CuAu-I ordered InGaAs2 (P-4m2), vacancy of As next to interstitial H, In and Ga in alternate (001) planes (the real alloy is mostly random), charge 0, Cs symmetry by HSE06 at r²SCAN's lattice (remark: the structure may be metastable in r2SCAN) → H-Ga bond distance at the defect in the 64-site cell with one k-point 1.573 Å
gaseous GaEtCl, name: chloro(ethyl)gallium by B2GP-PLYP-D3(BJ)//ωB97X-D3(BJ) (remark: not checked against measurements) → first vertical ionization energy 7.81 eV, adiabatic ionization potential 6.82 eV, electron affinity (vertical) 1.29 eV, AEA 1.81 eV, anion vertical detachment energy 2.15 eV
Rh(211) with adsorbed CH3CH2CH by RPBE//rev-vdW-DF2 (remark: the same calculation in rev-vdW-DF2 missed its lab check) → formation energy ΔEf with respect to gaseous CH4 and H2 2.46 eV
single S atom on freestanding pristine hexagonal 2L-SiO2 by r²SCAN+rVV10 (remark: r2SCAN+rVV10 missed the one such barrier measured) → transition-state energy ETS for penetration (isolated-atom reference) 0.42 eV
complex formation in water (HPO4²⁻ + [Co(H2O)6]³⁺ ⇌ [Co(HPO4)(H2O)5]⁺ + H2O), ligand, in any protonation state: phosphate by DLPNO-CCSD(T)/CBS//B3LYP-D4 plus ωB97M-V/SMD solvation with no outer waters (remark: the same calculation in ωB97M-V/SMD missed its lab check; the method's mean absolute error on like measurements is 9.5 log units) → lg K for complex formation at 25 °C 28.8
cubic tantalum (Ta) (Im-3m, no. 229), impurity-diffusion jump of one magnesium atom into a neighboring tantalum vacancy, jump vector (0.5, 0.5, 0.5) in fractional coordinates, jump length 2.86 Å by r²SCAN + a wind-force scattering model (remark: this method missed its lab check; its sign is often wrong in transition metals) → electron-wind parameter K = ρZ_wind for I ∥ jump vector, counted negative when the wind drives the atom along the electron flow 50 μΩ-cm
β-Si3N4(0001) with 6.0 NH2 and 6.0 NH per nm², reaction N-H* + SiH3(NSi2H6) → N-SiH2(NSi2H6)* + H2 (first ligand exchange), 1.50 nm² cell by r²SCAN+rVV10 → Si-N bond length of the newly formed bond in the product 1.70 Å
amorphous multicomponent oxide with In, Ga and Zn cations in a mole ratio of 1:1:4, Zn atom (neighbours O at 1.87, 1.97 and 1.97 Å; H at 1.68 Å; nearest metal In at 2.66 Å; 1.68 Å from the defect) at interstitial H (charge -1; as H on metal; nearest metals Zn at 1.7 Å, In at 1.8 Å, Zn at 2.6 Å, Ga at 3.2 Å and Zn at 3.2 Å) by r²SCAN (remark: not checked against measurements; a learned potential made the glass; usually not the lowest form at this charge; without the cell's charged background, about 0.2 eV higher per unit of positive charge; with the core hole its sign may differ) → Zn 1s BE shift (initial state only) vs. mean Zn BE of the defect-free film 0.36 eV, initial-state Zn 1s core-level binding energy shift relative to the same atom in the defect-free structure 0.37 eV